DFT results

| Formula | Space group | System | Functional | Remark | Result |
|---|---|---|---|---|---|
| beta-gallium(III) oxide | - | (In(Ga) + O(i)) complex, charge -2, on the O site with 3 Ga at 1.84 to 1.94 Å and the Ga site with 6 O at 1.94 to 2.07 Å, atom: O with 2 Ga at 1.93 to 1.95 Å, 1 In at 2.16 Å and 2 O at 2.40 to 2.46 Å, part of the defect | HSE06 ΔSCF on r²SCAN geometries | such values missed their lab check | O 1s binding energy minus its site-averaged value in the defect-free lattice -2.44 eV |
| zincblende gallium(III) phosphide | F-43m, no. 216 | (Mg(Ga) + O(P)) complex, charge -2, atom: O with 2 Ga at 1.90 Å and 1 Mg at 1.98 Å, part of the defect | PBEsol ΔSCF on r²SCAN geometries | such values missed their lab check; one k-point can split like atoms by about 0.3 eV | O 1s core-level binding energy shift relative to substitutional O on the P site in charge state +1 -1.59 eV |
| bare TiO2 anatase (101) surface | - | O atom (bonded to H and C; donating an H bond to O) of intact adsorbed EtCOOH, θ = 0.86 nm⁻² | r²SCAN ΔSCF on r²SCAN+rVV10 geometries | not checked against measurements | core-level O 1s binding-energy shift (relative to O bonded to H and C in gaseous EtCOOH) -1.05 eV; initial-state part of the O 1s shift (relative to O bonded to H and C in gaseous EtCOOH) 0.74 eV; final-state (screening) part of the O 1s shift (relative to O bonded to H and C in gaseous EtCOOH) -1.79 eV |
| orthorhombic Hf0.5Zr0.5O2(100) on amorphous SiO2 | - | O atom (bonded to 1 H at 0.96 Å, 1 Si at 1.80 Å and 1 Zr at 2.25 Å; bonded to the added H; 0.8 Å into the amorphous SiO2 from the interface) at interstitial H (charge +1; 1.0 Å into the amorphous SiO2 from the interface) in a stack | HSE06 ΔSCF | atoms' shifts narrowly missed their lab check; one small model of the interface; the alloy is an ordered stand-in; includes this model's interface dipole | O 1s core-level binding-energy shift relative to the mean line inside the defect-free orthorhombic Hf0.5Zr0.5O2 1.76 eV |
| tetragonal SrTiO3 | I4/mcm | Cd on Ti's site, charge -2, atom: O with 1 Ti at 1.81 Å, 1 Cd at 2.16 Å and 4 Sr at 2.51 to 3.11 Å, 2.2 Å from the defect | PBEsol ΔSCF on r²SCAN geometries | such values missed their lab check | O 1s binding energy shift with respect to the corresponding site in the pristine bulk -0.11 eV; O 1s binding energy minus its site-averaged value in the defect-free lattice -0.11 eV |
| a-In-Zn-O (cation ratio In:Zn = 5:1) | - | O atom (neighbours Zn at 1.93 Å (which has 4 O), In at 2.07 Å (6 O), In at 2.10 Å (5 O)), defect-free quenched configuration #6 | HSE06 ΔSCF on r²SCAN geometries | not checked against measurements; a learned potential made the glass | O 1s BE shift vs. mean O BE of the defect-free film -0.24 eV |
| Ti(0001) (clean surface) | - | O atom (in C2H5O; bonded to C, and to 3 Ti of the surface) of reacted EtOH (split into C2H5O (on Ti) and H (on Ti)), θ = 0.84 nm⁻² | PBEsol ΔSCF on r²SCAN+rVV10 geometries | not checked against measurements; other products may be lower | core-level O 1s binding-energy shift (relative to O bonded to H and C in gaseous EtOH, after adding the adsorbate-free surface's work function) -1.87 eV |
| clean α-Al2O3(0001) surface | - | O atom (bonded to C, and to Al of the surface; O-C 1.24 Å, O-surface Al 1.95 Å) of intact adsorbed dicobalt hexacarbonyl tert-butylacetylene, θ = 0.73 nm⁻² | PBEsol ΔSCF on r²SCAN+rVV10 geometries | not checked against measurements; a bond of the surface opens; less sure, as electrons probably drifted into a level that the hole pulls down | core-level O 1s binding-energy shift (relative to O bonded to C in gaseous CCTBA) -1.77 eV |
| Si(100)-(2×1), with one NH2 and one H on each dimer, and every NH2 on the same side of the row | - | O atom (in O2Ru; bonded to Ru, and to Si of the surface) of reacted RuO4 (split into ORu (on Si) and 3 × O (on Si)), coverage 0.85 per nm² | PBEsol ΔSCF on r²SCAN+rVV10 geometries | not checked against measurements; other products may be lower | O 1s BE shift (reference: O attached to Ru in RuO4 vapor) -5.61 eV |
| amorphous Al2O3 between Mo(110) electrodes with 6.2 more O per nm² | - | O atom (bonded to 4 Al at 1.84 to 2.08 Å; 2.5 Å from the defect's centre; 4.4 Å into the amorphous Al2O3 from the electrode's outer plane) at an O vacancy (3.7 Å into the amorphous Al2O3 from the electrode's outer plane) in a stack | r²SCAN ΔSCF | atoms' shifts narrowly missed their lab check; one small model of the interface; the stack has a lower, rebuilt form | O 1s core-level shift relative to the same atom in the defect-free structure 0.04 eV |
| Al2O3 on InGa3Zn2O8 (both amorphous) | - | O atom (bonded to 3 Al at 1.77 to 1.80 Å; 2.5 Å from the defect's centre; 3.7 Å into the amorphous Al2O3 from the interface) at interstitial O (charge -2; 2.8 Å into the amorphous Al2O3 from the interface) in a stack | PBEsol ΔSCF on HSE06 geometries | atoms' shifts narrowly missed their lab check; one small model of the interface; includes a wider rearrangement of the stack | O 1s core-level shift relative to the same atom in the defect-free structure -0.90 eV; contribution of initial-state effects to the oxygen 1s XPS shift compared with the same atom without the defect -1.10 eV; core-hole screening contribution to the O 1s shift with respect to the same atom in the absence of the defect 0.20 eV |
| amorphous In-Zn oxide (In:Zn = 1:1) | - | O atom (of a hydroxyl; neighbours Zn at 2.18 Å (which has 5 O), In at 2.24 Å (5 O), In at 2.25 Å (5 O); H at 0.986 Å; 0.99 Å from the defect) at interstitial H (charge +1; as a hydroxyl; nearest metals Zn at 2.3 Å, Zn at 2.3 Å, Zn at 2.6 Å, In at 2.6 Å and In at 2.8 Å) | LAK ΔSCF on r²SCAN geometries | a learned potential made the glass; without the cell's charged background, about 0.2 eV higher per unit of positive charge | O 1s BE shift vs. mean O BE of the defect-free film 1.35 eV |
| amorphous HfO2 with 6.7 OH groups/nm² | - | O atom (in C4H10O3P; bonded to P; accepting 2 H bonds from O) of reacted BuPO3H2 (split into C4H10O3P (on Hf) and H (on O)), θ = 0.42 nm⁻² | HSE06 ΔSCF on r²SCAN+rVV10 geometries | not checked against measurements; one small patch, and a learned potential made the glass; other products may be lower | core-level O 1s binding-energy shift (relative to O bonded to P in gaseous BuPO3H2) -1.29 eV |
| (001)-oriented monoclinic HfO2 on amorphous SiO2 | - | O atom (bonded to 1 Si at 1.80 Å and 2 Hf at 2.03 to 2.12 Å; 3.4 Å from the defect's centre; at the interface) at an O vacancy (charge -2; 3.4 Å into the monoclinic HfO2 from the interface) in a stack | PBEsol ΔSCF on HSE06 geometries | atoms' shifts narrowly missed their lab check; one small model of the interface | O 1s core-level shift relative to the same atom in the defect-free structure 0.06 eV; contribution of initial-state effects to the oxygen 1s XPS shift compared with the same atom without the defect 0.01 eV; core-hole screening contribution to the O 1s shift with respect to the same atom in the absence of the defect 0.05 eV |
| a-InGaZnO4 | - | O atom (neighbours Zn at 1.89 Å (which has 4 O), Zn at 1.94 Å (3 O), In at 2.05 Å (4 O), Zn at 2.33 Å (5 O); 3.89 Å from the defect) at an O vacancy with one H 2.7 Å away (charge -1; as H on metal; the missing O was bonded to 1 In and 3 Zn; the metals nearest to the vacant site are In at 1.4 Å, Zn at 2.2 Å, Zn at 2.4 Å, Zn at 3.0 Å and In at 3.2 Å) | LAK ΔSCF on r²SCAN geometries | not checked against measurements; a learned potential made the glass; metals trap two of the electrons, and in HSE06 such forms are almost never as stable as charge +1; includes a lasting rearrangement of the glass; without the cell's charged background, about 0.2 eV higher per unit of positive charge | O 1s BE shift vs. mean O BE of the defect-free film -0.86 eV |
| bare GaN(10-10) | - | O atom (bonded to C, and to Ga of the surface) of intact adsorbed HCOOH, coverage 1.01 per nm² | HSE06 ΔSCF on r²SCAN+rVV10 geometries | not checked against measurements; at best metastable, as a reacted form is lower | O 1s BE shift (reference: O attached to C in HCOOH vapor) -3.58 eV |
| amorphous Al2O3 on amorphous SiO2 | - | O atom (bonded to 3 Al at 1.80 to 1.81 Å; 2.7 Å from the defect's centre; 0.5 Å into the amorphous Al2O3 from the interface) at interstitial H (charge -1; 1.4 Å into the amorphous SiO2 from the interface) in a stack | r²SCAN ΔSCF on HSE06 geometries | atoms' shifts narrowly missed their lab check; one small model of the interface | O 1s binding energy shift relative to the average inside the defect-free amorphous Al2O3 0.00 eV |
| a-Ga-Zn-O (cation ratio Ga:Zn = 5:1) | - | O atom (of those within 4 Å) whose 1s level changes most at interstitial H (charge -1) | LAK ΔSCF on r²SCAN geometries | not checked against measurements; a learned potential made the glass; without the cell's charged background, about 0.2 eV higher per unit of positive charge; some sites include a lasting rearrangement of the glass; most sites probably have a lower form | average O 1s binding energy shift of 32 sites with respect to the O average in the defect-free film -0.49 eV; O 1s binding energy minus its mean over O atoms in the defect-free film, lowest of 32 sites -1.40 eV; O 1s binding energy minus its mean over O atoms in the defect-free film, highest of 32 sites 0.81 eV; ΔBE(O 1s) vs. the defect-free film's O mean, avg. of the 8 sites bonded to 2 Ga + 1 Zn -0.75 eV; mean O 1s binding energy of the 18 sites bound to 3 Ga minus that of all O atoms in the defect-free film -0.35 eV; ΔBE(O 1s) vs. the defect-free film's O mean, avg. of the 4 sites bonded to 3 Ga + 1 Zn -0.28 eV |
| amorphous InGaZnO_x (In/Ga/Zn molar ratio 2/3/1) | - | O atom (neighbours Ga at 1.83 Å (which has 4 O), Ga at 1.85 Å (4 O), In at 2.27 Å (6 O); H at 2.21 Å; 2.22 Å from the defect) at interstitial H (charge -1; as H on metal; nearest metals Ga at 1.5 Å, Ga at 2.5 Å, Ga at 2.7 Å, In at 2.9 Å and In at 3.2 Å) | LAK ΔSCF on r²SCAN geometries | not checked against measurements; a learned potential made the glass; usually not the lowest form at this charge; without the cell's charged background, about 0.2 eV higher per unit of positive charge | O 1s BE shift vs. mean O BE of the defect-free film -0.10 eV |
| Pd(111) (clean surface) | - | O atom (in CO; bonded to C) of the adsorbed product of the step CoCp(CO)2 → Co(C5H5)(CO)* + CO*, θ = 0.95 nm⁻² | RPBE ΔSCF on r²SCAN+rVV10 geometries | not checked against measurements; may be in another magnetic state; the product may have lower forms | ΔE_B(O 1s) + Φ(adsorbate-free surface), relative to gaseous (C5H5)Co(CO)2, O bonded to C -3.02 eV |
| Al2O3 on InGaZn4O7 (both amorphous) | - | O atom (bonded to 3 Al at 1.73 to 1.89 Å; 3.0 Å from the defect's centre; 3.8 Å into the amorphous Al2O3 from the interface) at an O vacancy with 2 N in place of 2 O beside it (charge +3; spin moment 1 μB; 0.8 Å into the amorphous Al2O3 from the interface) in a stack | HSE06 ΔSCF | atoms' shifts narrowly missed their lab check; one small model of the interface; the mean of any spin-split line; includes a wider rearrangement of the stack; atoms move off their sites | O 1s core-level shift relative to the same atom in the defect-free structure 1.52 eV |
| amorphous InGaZnO_x (In/Ga/Zn molar ratio 3/1/1) | - | O atom (neighbours Zn at 1.91 Å (which has 4 O), In at 2.04 Å (4 O), In at 2.11 Å (5 O); 2.33 Å from the defect) at an O vacancy (charge 0; the missing O was bonded to 2 In and 2 Zn; nearest metals Zn at 1.5 Å, In at 1.9 Å, In at 2.3 Å, Zn at 2.3 Å and Zn at 3.5 Å) | HSE06 ΔSCF on r²SCAN geometries | not checked against measurements; a learned potential made the glass; it may ionize in a larger cell | O 1s BE shift vs. mean O BE of the defect-free film 0.16 eV |
| Mo(110) (clean surface) | - | O atom (bonded to C and Si, and to Mo of the surface; one of 2 alike) of intact adsorbed (3-aminopropyl)triethoxysilane, θ = 0.65 nm⁻² | r²SCAN ΔSCF on r²SCAN+rVV10 geometries | not checked against measurements | core-level O 1s binding-energy shift (relative to O bonded to C and Si in gaseous APTES, after adding the adsorbate-free surface's work function) 0.39 eV; initial-state part of the O 1s shift (relative to O bonded to C and Si in gaseous APTES, after adding the adsorbate-free surface's work function) 2.94 eV; final-state (screening) part of the O 1s shift (relative to O bonded to C and Si in gaseous APTES, after adding the adsorbate-free surface's work function) -2.55 eV |
| Si0.5Ge0.5(100) slab with one Si-bound OH and one Ge-bound H per dimer, alternating between the two sides of the row | - | O atom (in CO; bonded to C) of reacted CO (inserted into a surface Ge-Si bond), θ = 0.82 nm⁻² | r²SCAN ΔSCF on r²SCAN+rVV10 geometries | not checked against measurements; one random arrangement of the alloy; other products may be lower; less sure, as electrons probably drifted into a level that the hole pulls down | O 1s BE shift (reference: O attached to C in CO vapor) -7.26 eV; O 1s BE shift due to final-state effects, referenced to O bound to C in CO vapor -4.89 eV |